## atomic F adlayer on the Si-terminated PtSi(011) surface, axes b < a < c, 10.1 F atoms/nm²
r2SCAN+rVV10 on rescaled rev-vdW-DF2 geometries results
remark: the same calculation in rev-vdW-DF2 missed its lab check on pure metals; the layer reconstructs the surface, and other reconstructions may be lower; metastable, as a structure with a displaced host atom lies lower
integral adsorption energy per F atom relative to gaseous HF − ½ H2, negative if exothermic: -1.42 eV

## layer of atomic F on the Ni-terminated δ-Ni2Si(100) surface, axes b < a < c, 9.6 F atoms/nm²
BEEF-vdW on rescaled rev-vdW-DF2 geometries results
remark: the same calculation in rev-vdW-DF2 missed its lab check on pure metals; the clean slab may be magnetic; the layer reconstructs the surface, and other reconstructions may be lower; metastable, as a structure with another adatom moved lies lower
integral adsorption energy per F atom relative to gaseous HF − ½ H2, negative if exothermic: -0.62 eV